Simulation summary

- low-density non-crystalline InGaZnO4 (mass density 5.53 g/cm³), Zn atom (with a share of the trapped electrons; neighbours O at 1.84, 2.06 and 2.11 Å; nearest metal In at 2.43 Å; 3.86 Å from the defect) at an O vacancy holding one H (charge -1; as H on metal; the missing O was bonded to 3 In and 1 Ga; nearest metals Ga at 1.9 Å, In at 2.6 Å, In at 2.7 Å, In at 3.1 Å and Ga at 3.2 Å): DFT-r2SCAN (remark: a learned potential made the glass; metals trap two of the electrons, and in HSE06 such forms are almost never as stable as charge +1; includes a lasting rearrangement of the glass) excess s-electron population in the atomic sphere over that of the same atom in the absence of the defect 0.11